Relaxed structures from a DFT study of Si at the Σ11 (332)[1-10] symmetric tilt grain boundary in fcc Cu

They can include metastable forms and reference structures, such as a clean host or a free molecule. Learned potentials proposed many of the starting structures, and made any amorphous part.

A periodic cell (247 Cu and 1 Si atoms), relaxed in r2SCAN with the first 40 atoms held:
248
Lattice="10.1135 0 0 5.0567 11.8591 0 0 0 24.1077" pbc="T T T"
Cu 1.264 0.145 0.593
Cu 3.793 0.145 0.593
Cu 6.321 0.145 0.593
Cu 8.849 0.145 0.593
Cu 2.528 2.314 0.646
Cu 5.057 2.314 0.646
Cu 7.585 2.314 0.646
Cu 10.113 2.314 0.646
Cu 3.793 4.415 1.07
Cu 6.321 4.415 1.07
Cu 8.849 4.415 1.07
Cu 11.377 4.415 1.07
Cu 5.057 6.715 1.414
Cu 7.585 6.715 1.414
Cu 10.113 6.715 1.414
Cu 12.641 6.715 1.414
Cu 6.321 8.959 1.498
Cu 8.849 8.959 1.498
Cu 11.377 8.959 1.498
Cu 13.906 8.959 1.498
Cu 3.793 3.03 22.609
Cu 6.321 3.03 22.609
Cu 8.849 3.03 22.609
Cu 11.377 3.03 22.609
Cu 2.528 0.786 22.694
Cu 5.057 0.786 22.694
Cu 7.585 0.786 22.694
Cu 10.113 0.786 22.694
Cu 6.321 10.344 23.037
Cu 8.849 10.344 23.037
Cu 11.377 10.344 23.037
Cu 13.906 10.344 23.037
Cu 3.793 6.074 23.515
Cu 6.321 6.074 23.515
Cu 8.849 6.074 23.515
Cu 11.377 6.074 23.515
Cu 5.057 8.244 23.462
Cu 7.585 8.244 23.462
Cu 10.113 8.244 23.462
Cu 12.641 8.244 23.462
Cu 5.057 10.948 2.366
Cu 7.585 10.946 2.362
Cu 10.114 10.946 2.364
Cu 12.643 10.945 2.363
Cu 1.264 1.305 2.7
Cu 3.793 1.305 2.698
Cu 6.323 1.306 2.698
Cu 8.851 1.306 2.699
Cu 2.528 3.448 2.986
Cu 5.057 3.45 2.984
Cu 7.587 3.449 2.985
Cu 10.114 3.449 2.982
Cu 3.792 5.648 3.297
Cu 6.322 5.649 3.297
Cu 8.85 5.649 3.296
Cu 11.378 5.649 3.296
Cu 5.058 7.881 3.577
Cu 7.586 7.883 3.575
Cu 10.114 7.883 3.577
Cu 12.643 7.882 3.576
Cu 6.32 9.934 4.185
Cu 8.848 9.935 4.186
Cu 11.378 9.935 4.186
Cu 13.906 9.934 4.186
Cu 2.527 0.225 4.613
Cu 5.057 0.227 4.618
Cu 7.586 0.225 4.613
Cu 10.112 0.229 4.625
Cu 1.262 2.407 4.924
Cu 3.795 2.409 4.919
Cu 6.32 2.409 4.918
Cu 8.851 2.408 4.924
Cu 2.526 4.587 5.214
Cu 5.057 4.591 5.211
Cu 7.588 4.588 5.213
Cu 10.114 4.59 5.21
Cu 3.792 6.783 5.517
Cu 6.322 6.783 5.517
Cu 8.847 6.785 5.514
Cu 11.38 6.785 5.515
Cu 5.057 8.892 6.024
Cu 7.585 8.895 6.025
Cu 10.113 8.893 6.025
Cu 12.642 8.895 6.025
Cu 6.32 11.004 6.537
Cu 8.85 11.001 6.538
Cu 11.376 11.001 6.539
Cu 13.906 11.003 6.538
Cu 2.544 1.331 6.832
Cu 5.058 1.339 6.846
Cu 7.572 1.331 6.832
Cu 10.115 1.345 6.862
Cu 3.795 3.523 7.135
Cu 6.323 3.523 7.135
Cu 8.856 3.521 7.142
Cu 11.376 3.52 7.141
Cu 2.528 5.703 7.438
Cu 5.057 5.706 7.434
Cu 7.587 5.702 7.438
Cu 10.115 5.725 7.428
Cu 3.793 7.857 7.864
Cu 6.322 7.856 7.864
Cu 8.848 7.861 7.867
Cu 11.381 7.862 7.867
Cu 5.056 9.904 8.478
Cu 7.581 9.91 8.482
Cu 10.113 9.906 8.483
Cu 12.645 9.909 8.483
Cu 1.262 0.283 8.761
Cu 3.793 0.278 8.761
Cu 6.322 0.278 8.762
Cu 8.855 0.283 8.762
Cu 2.523 2.481 9.066
Cu 5.058 2.48 9.07
Cu 7.592 2.481 9.067
Si 10.114 2.483 9.077
Cu 3.791 4.624 9.355
Cu 6.321 4.625 9.355
Cu 8.856 4.615 9.359
Cu 11.37 4.615 9.357
Cu 5.057 6.843 9.681
Cu 7.588 6.839 9.682
Cu 10.114 6.844 9.685
Cu 12.641 6.84 9.682
Cu 3.791 8.817 10.569
Cu 6.322 8.817 10.57
Cu 8.848 8.825 10.566
Cu 11.378 8.825 10.567
Cu 5.059 11.048 10.65
Cu 7.586 11.074 10.643
Cu 10.116 11.069 10.645
Cu 12.644 11.074 10.644
Cu 1.259 1.525 10.974
Cu 3.793 1.514 10.984
Cu 6.327 1.515 10.985
Cu 8.86 1.527 10.975
Cu 2.545 3.625 11.424
Cu 5.059 3.618 11.407
Cu 7.573 3.626 11.422
Cu 10.116 3.627 11.411
Cu 3.797 5.795 11.457
Cu 6.321 5.795 11.457
Cu 8.85 5.796 11.458
Cu 11.381 5.796 11.458
Cu 6.323 11.725 12.643
Cu 8.852 11.716 12.647
Cu 11.379 11.716 12.647
Cu 13.909 11.726 12.642
Cu 5.059 9.55 12.71
Cu 10.116 9.548 12.704
Cu 7.587 9.552 12.704
Cu 12.645 9.552 12.705
Cu 3.793 7.45 13.123
Cu 6.324 7.449 13.123
Cu 8.851 7.451 13.126
Cu 11.379 7.451 13.126
Cu 1.268 2.904 13.547
Cu 8.853 2.903 13.544
Cu 10.115 5.149 13.463
Cu 2.529 5.154 13.466
Cu 5.059 5.15 13.463
Cu 7.588 5.154 13.465
Cu 3.798 2.908 13.56
Cu 6.323 2.908 13.558
Cu 2.531 0.918 14.417
Cu 5.059 0.918 14.416
Cu 7.587 0.919 14.415
Cu 10.116 0.92 14.415
Cu 6.323 10.56 14.751
Cu 8.851 10.557 14.753
Cu 11.379 10.558 14.752
Cu 13.908 10.56 14.75
Cu 5.059 8.414 15.04
Cu 7.586 8.415 15.041
Cu 10.116 8.414 15.042
Cu 12.645 8.415 15.041
Cu 3.794 6.213 15.35
Cu 6.323 6.214 15.35
Cu 8.852 6.214 15.351
Cu 11.378 6.213 15.351
Cu 2.531 3.982 15.63
Cu 5.061 3.984 15.632
Cu 7.589 3.982 15.628
Cu 10.117 3.981 15.629
Cu 1.266 1.929 16.238
Cu 3.795 1.93 16.239
Cu 6.324 1.93 16.238
Cu 8.852 1.93 16.237
Cu 5.059 11.637 16.667
Cu 7.588 11.636 16.669
Cu 10.116 11.636 16.668
Cu 12.644 11.636 16.667
Cu 6.324 9.456 16.973
Cu 8.852 9.455 16.975
Cu 11.381 9.455 16.974
Cu 13.91 9.456 16.973
Cu 5.058 7.272 17.265
Cu 7.587 7.271 17.266
Cu 10.115 7.271 17.267
Cu 12.644 7.272 17.265
Cu 3.796 5.079 17.574
Cu 6.325 5.079 17.573
Cu 8.852 5.078 17.573
Cu 11.381 5.078 17.573
Cu 2.53 2.968 18.08
Cu 5.059 2.968 18.08
Cu 7.587 2.968 18.08
Cu 10.115 2.968 18.08
Cu 1.264 0.857 18.587
Cu 3.792 0.858 18.588
Cu 6.32 0.857 18.587
Cu 8.849 0.857 18.587
Cu 5.058 10.523 18.896
Cu 7.586 10.523 18.897
Cu 10.114 10.523 18.896
Cu 12.643 10.523 18.896
Cu 3.792 8.34 19.188
Cu 6.32 8.34 19.188
Cu 8.848 8.34 19.189
Cu 11.377 8.34 19.189
Cu 5.057 6.159 19.494
Cu 7.586 6.159 19.494
Cu 10.114 6.159 19.494
Cu 12.642 6.159 19.494
Cu 3.793 4.007 19.921
Cu 6.322 4.007 19.922
Cu 8.85 4.007 19.922
Cu 11.379 4.007 19.921
Cu 2.528 1.955 20.53
Cu 5.057 1.954 20.53
Cu 7.585 1.954 20.53
Cu 10.113 1.954 20.53
Cu 6.322 11.582 20.81
Cu 8.851 11.582 20.81
Cu 11.379 11.581 20.81
Cu 13.907 11.581 20.81
Cu 5.057 9.38 21.122
Cu 7.585 9.381 21.122
Cu 10.114 9.381 21.122
Cu 12.642 9.38 21.122
Cu 3.793 7.237 21.411
Cu 6.322 7.237 21.411
Cu 8.85 7.237 21.411
Cu 11.378 7.237 21.411
Cu 2.529 5.017 21.744
Cu 5.058 5.017 21.744
Cu 7.586 5.017 21.745
Cu 10.114 5.017 21.744

A periodic cell (248 Cu and 1 Si atoms), relaxed in r2SCAN with the first 40 atoms held:
249
Lattice="10.1135 0 0 5.0567 11.8591 0 0 0 24.1077" pbc="T T T"
Cu 1.264 0.145 0.593
Cu 3.793 0.145 0.593
Cu 6.321 0.145 0.593
Cu 8.849 0.145 0.593
Cu 2.528 2.314 0.646
Cu 5.057 2.314 0.646
Cu 7.585 2.314 0.646
Cu 10.113 2.314 0.646
Cu 3.793 4.415 1.07
Cu 6.321 4.415 1.07
Cu 8.849 4.415 1.07
Cu 11.377 4.415 1.07
Cu 5.057 6.715 1.414
Cu 7.585 6.715 1.414
Cu 10.113 6.715 1.414
Cu 12.641 6.715 1.414
Cu 6.321 8.959 1.498
Cu 8.849 8.959 1.498
Cu 11.377 8.959 1.498
Cu 13.906 8.959 1.498
Cu 3.793 3.03 22.609
Cu 6.321 3.03 22.609
Cu 8.849 3.03 22.609
Cu 11.377 3.03 22.609
Cu 2.528 0.786 22.694
Cu 5.057 0.786 22.694
Cu 7.585 0.786 22.694
Cu 10.113 0.786 22.694
Cu 6.321 10.344 23.037
Cu 8.849 10.344 23.037
Cu 11.377 10.344 23.037
Cu 13.906 10.344 23.037
Cu 3.793 6.074 23.515
Cu 6.321 6.074 23.515
Cu 8.849 6.074 23.515
Cu 11.377 6.074 23.515
Cu 5.057 8.244 23.462
Cu 7.585 8.244 23.462
Cu 10.113 8.244 23.462
Cu 12.641 8.244 23.462
Cu 5.057 10.94 2.351
Cu 7.587 10.94 2.354
Cu 10.114 10.941 2.358
Cu 12.641 10.94 2.354
Cu 1.267 1.301 2.684
Cu 3.796 1.299 2.69
Cu 6.321 1.3 2.69
Cu 8.85 1.301 2.684
Cu 2.531 3.441 2.974
Cu 5.058 3.441 2.975
Cu 7.584 3.441 2.974
Cu 10.114 3.441 2.972
Cu 3.792 5.638 3.287
Cu 6.323 5.638 3.287
Cu 8.85 5.639 3.288
Cu 11.378 5.639 3.289
Cu 5.059 7.856 3.578
Cu 7.589 7.861 3.579
Cu 10.115 7.866 3.58
Cu 12.641 7.861 3.578
Cu 6.322 9.906 4.159
Cu 8.85 9.917 4.175
Cu 11.378 9.917 4.175
Cu 13.906 9.906 4.159
Cu 2.53 0.21 4.59
Cu 5.058 0.212 4.604
Cu 7.586 0.21 4.589
Cu 10.114 0.209 4.58
Cu 1.267 2.393 4.894
Cu 3.796 2.395 4.903
Cu 6.32 2.395 4.903
Cu 8.85 2.393 4.894
Cu 2.531 4.573 5.195
Cu 5.06 4.577 5.194
Cu 7.588 4.573 5.194
Cu 10.116 4.573 5.191
Cu 3.795 6.753 5.515
Cu 6.326 6.753 5.515
Cu 8.855 6.757 5.516
Cu 11.379 6.757 5.516
Cu 5.06 8.855 6.006
Cu 7.592 8.86 6.013
Cu 10.116 8.871 6.021
Cu 12.641 8.86 6.013
Cu 6.323 10.962 6.472
Cu 8.851 10.983 6.514
Cu 11.383 10.982 6.514
Cu 13.91 10.962 6.472
Cu 2.536 1.315 6.802
Cu 5.062 1.321 6.829
Cu 7.587 1.315 6.801
Cu 10.118 1.31 6.79
Cu 3.805 3.511 7.109
Cu 6.321 3.511 7.108
Cu 8.853 3.502 7.1
Cu 11.386 3.502 7.101
Cu 2.534 5.67 7.434
Cu 5.062 5.672 7.439
Cu 7.591 5.669 7.433
Cu 10.119 5.665 7.428
Cu 3.797 7.813 7.854
Cu 6.326 7.813 7.854
Cu 8.858 7.812 7.863
Cu 11.378 7.812 7.863
Cu 5.06 9.856 8.437
Cu 7.591 9.86 8.437
Cu 12.642 9.86 8.438
Cu 10.117 9.878 8.454
Cu 1.273 0.204 8.655
Cu 8.85 0.204 8.654
Cu 3.795 0.252 8.732
Cu 6.329 0.252 8.731
Cu 10.122 2.449 8.989
Cu 2.564 2.472 8.997
Cu 5.065 2.468 9.043
Cu 7.565 2.472 8.996
Cu 8.844 4.589 9.346
Cu 11.392 4.59 9.346
Cu 3.799 4.593 9.367
Cu 6.324 4.592 9.366
Cu 5.061 6.809 9.689
Cu 7.582 6.804 9.682
Cu 10.118 6.782 9.681
Cu 12.654 6.806 9.683
Cu 8.859 8.772 10.542
Cu 11.376 8.771 10.543
Cu 3.795 8.794 10.551
Cu 6.325 8.792 10.552
Cu 5.063 11.018 10.591
Cu 7.615 10.998 10.597
Cu 10.12 11.025 10.613
Cu 12.625 11 10.597
Cu 1.384 1.39 10.764
Cu 8.752 1.392 10.764
Cu 3.832 1.48 10.942
Cu 6.303 1.48 10.943
Cu 10.119 3.628 11.331
Cu 5.063 3.579 11.447
Cu 2.53 3.557 11.453
Cu 7.595 3.559 11.45
Cu 3.798 5.749 11.47
Cu 6.327 5.75 11.469
Cu 8.845 5.761 11.464
Cu 11.395 5.759 11.465
Si 10.128 1.689 12.529
Cu 6.371 11.62 12.617
Cu 13.869 11.625 12.618
Cu 8.864 11.683 12.616
Cu 11.373 11.685 12.617
Cu 5.06 9.491 12.697
Cu 7.602 9.501 12.691
Cu 10.118 9.515 12.682
Cu 12.634 9.503 12.69
Cu 3.792 7.421 13.135
Cu 6.326 7.42 13.135
Cu 8.855 7.426 13.128
Cu 11.376 7.426 13.128
Cu 2.547 5.181 13.5
Cu 5.062 5.166 13.494
Cu 7.577 5.176 13.498
Cu 10.117 5.195 13.496
Cu 6.315 2.949 13.639
Cu 3.809 2.951 13.64
Cu 1.309 3.06 13.84
Cu 8.815 3.051 13.837
Cu 2.529 0.911 14.397
Cu 5.059 0.911 14.387
Cu 7.589 0.909 14.4
Cu 10.115 0.787 14.572
Cu 8.848 10.555 14.733
Cu 11.381 10.554 14.734
Cu 6.332 10.509 14.759
Cu 13.897 10.508 14.758
Cu 7.593 8.399 15.047
Cu 10.115 8.416 15.037
Cu 12.637 8.398 15.047
Cu 5.059 8.395 15.053
Cu 3.803 6.23 15.39
Cu 6.316 6.229 15.39
Cu 8.849 6.227 15.383
Cu 11.382 6.225 15.384
Cu 2.554 4.042 15.732
Cu 5.059 4.02 15.692
Cu 7.566 4.04 15.727
Cu 10.116 4.057 15.768
Cu 3.793 1.939 16.221
Cu 6.325 1.94 16.22
Cu 1.274 1.946 16.28
Cu 8.844 1.946 16.279
Cu 10.116 11.645 16.648
Cu 5.059 11.607 16.733
Cu 7.579 11.643 16.654
Cu 12.652 11.642 16.655
Cu 6.327 9.447 16.987
Cu 13.907 9.446 16.986
Cu 8.852 9.467 16.968
Cu 11.381 9.467 16.968
Cu 5.059 7.285 17.299
Cu 7.589 7.283 17.289
Cu 10.116 7.288 17.283
Cu 12.642 7.282 17.29
Cu 3.801 5.105 17.632
Cu 6.318 5.105 17.63
Cu 8.845 5.109 17.642
Cu 11.387 5.108 17.643
Cu 2.539 2.976 18.107
Cu 5.059 2.972 18.081
Cu 7.578 2.977 18.105
Cu 10.115 2.978 18.121
Cu 1.268 0.861 18.605
Cu 3.793 0.86 18.574
Cu 6.322 0.86 18.573
Cu 8.847 0.863 18.604
Cu 5.059 10.515 18.925
Cu 7.586 10.533 18.891
Cu 10.116 10.532 18.887
Cu 12.646 10.532 18.891
Cu 3.792 8.348 19.206
Cu 6.325 8.348 19.206
Cu 8.851 8.355 19.195
Cu 11.378 8.355 19.195
Cu 5.058 6.174 19.531
Cu 7.585 6.177 19.53
Cu 10.115 6.178 19.528
Cu 12.644 6.176 19.531
Cu 3.799 4.01 19.942
Cu 6.318 4.01 19.941
Cu 8.847 4.011 19.951
Cu 11.382 4.011 19.952
Cu 5.058 1.95 20.524
Cu 2.533 1.953 20.535
Cu 7.583 1.954 20.534
Cu 10.115 1.955 20.54
Cu 6.324 11.583 20.817
Cu 8.852 11.586 20.806
Cu 11.379 11.586 20.805
Cu 13.907 11.583 20.817
Cu 5.058 9.381 21.136
Cu 7.587 9.392 21.123
Cu 10.114 9.392 21.122
Cu 12.642 9.392 21.124
Cu 3.793 7.249 21.427
Cu 6.323 7.249 21.427
Cu 8.851 7.253 21.425
Cu 11.378 7.253 21.425
Cu 2.531 5.02 21.759
Cu 5.057 5.019 21.759
Cu 7.583 5.021 21.758
Cu 10.114 5.022 21.759

A slab (247 Cu and 1 Si atoms), relaxed in r2SCAN with the first 40 atoms held:
248
Lattice="10.1135 0 0 5.0567 11.8591 0 0 0 36.2" pbc="T T F"
Cu 3.795 3.041 16.538
Cu 6.323 3.041 16.538
Cu 8.852 3.041 16.538
Cu 11.379 3.041 16.538
Cu 2.531 0.816 16.65
Cu 5.059 0.816 16.65
Cu 7.587 0.816 16.65
Cu 10.115 0.816 16.65
Cu 6.323 10.397 17.02
Cu 8.852 10.397 17.02
Cu 11.379 10.397 17.02
Cu 13.908 10.397 17.02
Cu 3.795 6.149 17.54
Cu 6.323 6.149 17.54
Cu 8.852 6.149 17.54
Cu 11.379 6.149 17.54
Cu 5.059 8.313 17.496
Cu 7.587 8.313 17.496
Cu 10.115 8.313 17.496
Cu 12.644 8.313 17.496
Cu 1.266 0.22 18.663
Cu 3.795 0.22 18.663
Cu 6.323 0.22 18.663
Cu 8.852 0.22 18.663
Cu 2.531 2.384 18.707
Cu 5.059 2.384 18.707
Cu 7.587 2.384 18.707
Cu 10.115 2.384 18.707
Cu 3.795 4.467 19.183
Cu 6.323 4.467 19.183
Cu 8.852 4.467 19.183
Cu 11.379 4.467 19.183
Cu 5.059 6.745 19.553
Cu 7.587 6.745 19.553
Cu 10.115 6.745 19.553
Cu 12.644 6.745 19.553
Cu 6.323 8.971 19.665
Cu 8.852 8.971 19.665
Cu 11.379 8.971 19.665
Cu 13.908 8.971 19.665
Cu 6.321 11.562 6.495
Cu 8.849 11.563 6.495
Cu 11.378 11.563 6.495
Cu 13.906 11.562 6.495
Cu 5.057 9.447 6.797
Cu 7.585 9.447 6.797
Cu 10.114 9.447 6.797
Cu 12.642 9.447 6.796
Cu 3.793 7.31 7.146
Cu 6.321 7.31 7.147
Cu 8.85 7.31 7.147
Cu 11.378 7.31 7.147
Cu 2.528 5.164 7.499
Cu 5.057 5.165 7.499
Cu 7.586 5.164 7.499
Cu 10.114 5.164 7.499
Cu 3.793 3.02 7.85
Cu 11.378 3.02 7.85
Cu 6.322 3.02 7.85
Cu 8.85 3.02 7.85
Cu 2.529 0.906 8.238
Cu 5.058 0.906 8.238
Cu 7.586 0.905 8.239
Cu 10.114 0.905 8.238
Cu 6.322 10.574 8.7
Cu 8.851 10.574 8.7
Cu 11.379 10.574 8.701
Cu 13.908 10.574 8.7
Cu 5.059 8.39 9.038
Cu 7.587 8.39 9.038
Cu 10.116 8.39 9.038
Cu 12.644 8.39 9.038
Cu 3.794 6.218 9.393
Cu 6.322 6.218 9.393
Cu 8.851 6.218 9.393
Cu 11.379 6.218 9.393
Cu 2.531 4.052 9.755
Cu 5.059 4.052 9.755
Cu 7.588 4.052 9.755
Cu 10.116 4.052 9.755
Cu 1.267 1.911 10.167
Cu 3.796 1.911 10.167
Cu 6.324 1.91 10.168
Cu 8.852 1.911 10.167
Cu 5.061 11.649 10.591
Cu 7.589 11.649 10.591
Cu 10.118 11.649 10.591
Cu 12.646 11.649 10.591
Cu 6.325 9.473 10.936
Cu 8.854 9.474 10.936
Cu 11.382 9.473 10.937
Cu 13.91 9.473 10.936
Cu 5.061 7.298 11.287
Cu 7.589 7.298 11.287
Cu 10.118 7.298 11.287
Cu 12.646 7.298 11.287
Cu 3.797 5.125 11.655
Cu 6.325 5.125 11.655
Cu 8.854 5.125 11.655
Cu 11.382 5.125 11.655
Cu 2.531 2.975 12.063
Cu 5.059 2.975 12.063
Cu 7.588 2.976 12.063
Cu 10.116 2.975 12.063
Cu 1.266 0.861 12.524
Cu 3.794 0.861 12.523
Cu 6.322 0.861 12.524
Cu 8.851 0.861 12.523
Cu 5.058 10.546 12.85
Cu 7.586 10.546 12.851
Cu 10.114 10.546 12.851
Cu 12.643 10.546 12.851
Cu 3.792 8.378 13.187
Cu 6.321 8.378 13.187
Cu 8.849 8.378 13.187
Cu 11.377 8.378 13.188
Cu 5.057 6.207 13.546
Cu 7.585 6.207 13.546
Cu 10.113 6.207 13.546
Cu 12.642 6.207 13.546
Cu 3.794 4.029 13.945
Cu 6.322 4.03 13.945
Cu 8.85 4.029 13.946
Cu 11.379 4.029 13.945
Cu 2.53 1.956 14.468
Cu 5.058 1.956 14.467
Cu 7.586 1.956 14.468
Cu 10.115 1.956 14.468
Cu 6.323 11.605 14.767
Cu 8.852 11.606 14.766
Cu 11.38 11.605 14.767
Cu 13.908 11.605 14.767
Cu 5.059 9.427 15.109
Cu 7.587 9.428 15.109
Cu 10.115 9.428 15.109
Cu 12.644 9.428 15.109
Cu 3.796 7.3 15.44
Cu 6.324 7.3 15.44
Cu 8.852 7.301 15.439
Cu 11.381 7.301 15.44
Cu 2.531 5.068 15.776
Cu 5.059 5.068 15.776
Cu 7.588 5.068 15.776
Cu 10.116 5.069 15.775
Cu 5.059 10.995 20.424
Cu 7.588 10.995 20.425
Cu 10.117 10.998 20.43
Cu 12.644 10.998 20.429
Cu 1.268 1.372 20.758
Cu 3.799 1.371 20.762
Cu 6.326 1.371 20.765
Cu 8.852 1.371 20.761
Cu 2.533 3.499 21.091
Cu 5.062 3.498 21.093
Cu 7.587 3.498 21.093
Cu 10.116 3.499 21.091
Cu 3.799 5.677 21.435
Cu 6.325 5.675 21.439
Cu 8.851 5.676 21.435
Cu 11.381 5.678 21.435
Cu 5.061 7.884 21.739
Cu 7.588 7.884 21.739
Cu 10.117 7.885 21.737
Cu 12.646 7.886 21.737
Cu 6.324 9.958 22.261
Cu 8.851 9.958 22.261
Cu 11.38 9.959 22.263
Cu 13.91 9.959 22.26
Cu 2.53 0.276 22.649
Cu 10.116 0.277 22.649
Cu 5.058 0.278 22.66
Cu 7.587 0.278 22.66
Cu 6.322 2.45 23.018
Cu 1.265 2.451 23.005
Cu 3.796 2.451 23.01
Cu 8.848 2.451 23.01
Cu 2.532 4.619 23.346
Cu 10.113 4.62 23.346
Cu 5.059 4.615 23.356
Cu 7.586 4.615 23.356
Cu 3.794 6.788 23.682
Cu 6.322 6.788 23.684
Cu 8.851 6.789 23.681
Cu 11.38 6.79 23.683
Cu 5.06 8.904 24.148
Cu 7.588 8.904 24.147
Cu 10.116 8.903 24.145
Cu 12.646 8.903 24.146
Cu 6.325 11.055 24.549
Cu 8.851 11.054 24.548
Cu 13.913 11.054 24.547
Cu 11.382 11.055 24.552
Cu 2.536 1.368 24.896
Cu 5.062 1.37 24.917
Cu 7.59 1.37 24.917
Cu 10.115 1.369 24.896
Cu 11.383 3.551 25.249
Cu 3.796 3.542 25.267
Cu 6.326 3.541 25.275
Cu 8.856 3.542 25.268
Cu 2.536 5.718 25.613
Cu 5.061 5.717 25.617
Cu 7.592 5.717 25.617
Cu 10.116 5.717 25.613
Cu 3.798 7.838 26.042
Cu 6.326 7.836 26.041
Cu 8.852 7.838 26.043
Cu 11.382 7.834 26.044
Cu 10.118 9.979 26.449
Cu 12.646 9.979 26.449
Cu 5.063 9.987 26.457
Cu 7.586 9.987 26.457
Cu 1.267 0.305 26.795
Cu 3.8 0.286 26.801
Cu 6.323 0.289 26.812
Cu 8.846 0.287 26.802
Cu 2.522 2.456 27.147
Cu 10.128 2.457 27.148
Cu 5.054 2.455 27.172
Cu 7.595 2.455 27.173
Cu 3.792 4.632 27.508
Cu 6.324 4.645 27.504
Cu 8.857 4.632 27.508
Cu 11.381 4.653 27.495
Cu 5.058 6.831 27.974
Cu 7.59 6.831 27.975
Cu 10.112 6.834 27.974
Cu 12.649 6.832 27.973
Cu 6.324 8.949 28.353
Cu 11.381 8.945 28.353
Cu 8.846 8.96 28.356
Cu 13.916 8.96 28.357
Cu 5.076 11.118 28.725
Cu 7.571 11.117 28.725
Cu 10.114 11.092 28.7
Cu 12.647 11.093 28.7
Si 1.269 1.374 29.077
Cu 3.771 1.371 29.073
Cu 6.324 1.373 29.056
Cu 8.878 1.372 29.072
Cu 2.515 3.479 29.421
Cu 5.061 3.507 29.405
Cu 7.588 3.507 29.406
Cu 10.133 3.48 29.422
Cu 3.786 5.604 29.711
Cu 6.324 5.623 29.712
Cu 8.862 5.605 29.71
Cu 11.381 5.618 29.709
